Task: estimate the r2SCAN meta-GGA result for a Cu$_{Co}$ center (site 1 of 3) in iron cobalt boride (FeCo$_{3}$B$_{4}$) [Pm] (on 1 of 12 sublattice sites).
Answer: substitution energy E$_{sub}$ 1.05 eV

Q: What does rMS-RPBEl give for K2BaCd2Te4 [P-1]?
A: The calculated maximum bandgap in the neighbourhood of the Fermi energy is 1.674 eV and the calculated E$_{LUMO}$ − E$_{HOMO}$ is 1.674 eV.

Q: What does MS-B86bl give for a Cl$_{Se}$ center (site 1 of 3) in ordered Cd$_{0.5}$Hg$_{0.5}$Se$_{0.5}$Te$_{0.5}$ [P3m1] (on 1 of 9 sublattice sites) (remark: doubtful: the moment doesn't fit the electron count, so bands are partly filled on this k-mesh)?
A: The net magnetic moment of the simulation cell (spin only) is 0.555 Bohr magnetons and the max. atomic spin moment m$_{s}$ is 0.038 Bohr magnetons.

Q: What does r2SCAN meta-GGA give for an Au$_{Rh}$ center (site 1 of 3) in intermetallic IrRh$_{5}$Pt$_{4}$ [P4/mmm] (dopant: Au, 10%)?
A: The lattice parameter along the a axis is 2.734 Å, the lattice constant c is 19.56 Å, the average bond length at the dopant site (12 nearest neighbors) is 2.794 Å and the relative change in volume per atom is 1.300 %.